Computed values

formula & system & functional & remark & 0 K thermochemical limit for the reaction [eV] \\
\hline
gas-phase dissociative electron attachment e⁻ + Ir(acac)(chd) → Ir(acac)⁻ + chd & acac: acetylacetonato, chd: 1,3-cyclohexadiene & ωB97M-V//ωB97X-D3(BJ) & not checked against measurements; a ground state's spin is unsure & 3.49 \\
gas-phase dissociative ionization e⁻ + AsHMe → AsMe⁺ + H + 2 e⁻ & - & ωB97M-V//ωB97X-D3(BJ) & not checked against measurements & 11.35 \\
gas-phase dissociative electron attachment e⁻ + GeMe(OH)3 → Ge(OH)3⁻ + CH3 & - & PBE0-D3(BJ)//ωB97X-D3(BJ) & not checked against measurements & 1.01 \\
gas-phase dissociative ionization e⁻ + MoCp(CO) → Mo(CO) + Cp⁺ + 2 e⁻ & - & PBE0-D3(BJ)//ωB97X-D3(BJ) & not checked against measurements; a ground state's spin is unsure & 12.22 \\
gas-phase dissociative ionization e⁻ + InMe2I → InMeI + CH3⁺ + 2 e⁻ & - & PBE0-D3(BJ)//ωB97X-D3(BJ) & not checked against measurements & 12.51 \\
gas-phase dissociative electron attachment e⁻ + PO(OMe) → PO + OCH3⁻ & - & r2SCAN-D4//ωB97X-D3(BJ) & not checked against measurements & 2.73 \\
gas-phase dissociative attachment (e + Mo(OH)$_3$ → OH⁻ + Mo(OH)$_2$) & - & ωB97M-V//ωB97X-D3(BJ) & not checked against measurements & 2.74 \\
gas-phase dissociative ionization e⁻ + IrCp(CO)(OH2) → Ir(CO)(OH2) + Cp⁺ + 2 e⁻ & - & PBE0-D3(BJ)//ωB97X-D3(BJ) & not checked against measurements & 11.09 \\
the gas-phase ion-pair formation e⁻ + Ru(C2H4)(CO) → Ru(C2H4)⁻ + CO⁺ + e⁻ & - & ωB97M-V//ωB97X-D3(BJ) & not checked against measurements; a ground state's spin is unsure; spin-contaminated & 15.49 \\
gas-phase dissociative ionization e⁻ + Sn(vinyl)2 → Sn(vinyl) + C2H3⁺ + 2 e⁻ & - & B2GP-PLYP-D3(BJ)//ωB97X-D3(BJ) & not checked against measurements & 11.40 \\
the gas-phase dissociative ionization e⁻ + HNEt2 → NHEt⁺ (rearranged) + C2H5 + 2 e⁻ & parent molecule: diethylamine & B2GP-PLYP-D3(BJ)//ωB97X-D3(BJ) & this method's mean absolute error is over its lab check's limit & 8.66 \\
F atom elimination from SF$_2$ upon gas-phase electron capture to leave the SF⁻ anion & - & B2GP-PLYP-D3(BJ)//ωB97X-D3(BJ) & not checked against measurements & 1.54 \\
the gas-phase ion-pair formation e⁻ + P(iPr)Cl2 → PCl2⁻ + iPr⁺ + e⁻ & - & ωB97M-V//ωB97X-D3(BJ) & not checked against measurements & 8.45 \\
electron-attachment-induced cleavage of vapor-phase RuO$_2$Cl$_2$ into neutral RuO$_2$Cl and the atomic chlorine anion & - & ωB97M-V//ωB97X-D3(BJ) & not checked against measurements & -1.33 \\
H atom elimination from RhHCl upon gas-phase electron capture to leave the RhCl⁻ anion & - & ωB97M-V//ωB97X-D3(BJ) & not checked against measurements; spin-contaminated & 0.95 \\
the gas-phase dissociative electron attachment e⁻ + PCl2(NHMe) → PCl(NHMe)⁻ + Cl & - & PBE0-D3(BJ)//ωB97X-D3(BJ) & not checked against measurements & 2.37 \\
O atom elimination from ReO$_3$ upon gas-phase electron capture to leave the ReO$_2$⁻ anion & - & CCSD(T)//ωB97X-D3(BJ) & not checked against measurements; some of this molecule's thresholds have a large triples correction & 4.05 \\
I atom elimination from SiClBrI$_2$ upon gas-phase electron capture to leave the SiClBrI⁻ anion & - & CCSD(T)//ωB97X-D3(BJ) & not checked against measurements & -0.22 \\
electron-attachment-induced cleavage of vapor-phase WCl$_5$(SH) into neutral WCl$_4$(SH) and the atomic chlorine anion & - & r2SCAN-D4//ωB97X-D3(BJ) & not checked against measurements & -1.50 \\
gas-phase dissociative electron attachment e⁻ + Si(CH2SiMe3)F3 → Si(CH2SiMe3)F2⁻ + F & - & ωB97M-V//ωB97X-D3(BJ) & not checked against measurements & 5.23 \\
O⁻ formation from gaseous ZrOBr by electron-induced ion-pair dissociation, leaving ZrBr⁺ & - & r2SCAN-D4//ωB97X-D3(BJ) & not checked against measurements & 12.95 \\
dissociative ionization of gas-phase NbOCl$_3$ by electron impact to give NbCl$_3$⁺ + O + 2e⁻ & - & r2SCAN-D4//ωB97X-D3(BJ) & not checked against measurements & 15.53 \\
gas-phase dissociative ionization e⁻ + IrCp(C2H4)(CO) → Ir(C2H4)(CO)⁺ + Cp + 2 e⁻ & - & PBE0-D3(BJ)//ωB97X-D3(BJ) & not checked against measurements & 11.81 \\
O atom elimination from CrOCl$_3$ upon gas-phase electron capture to leave the CrCl$_3$⁻ anion & - & B2GP-PLYP-D3(BJ)//ωB97X-D3(BJ) & not checked against measurements; spin-contaminated & 0.07 \\